{"formula": "the gas-phase oxidative addition Mo(C6H6)(CO)2 + HI → MoH(C6H6)I(CO)2", "xc": "ωB97X-D3(BJ)", "Hirshfeld charge of Mo in the first reactant [e]": 0.32, "R_I–H (reacting bond in reactant 2) [Å]": 1.61, "MBO(I–H) for the reacting bond in the second reactant": 0.99, "q_Hirshfeld(I) in reactant 2 [e]": -0.06}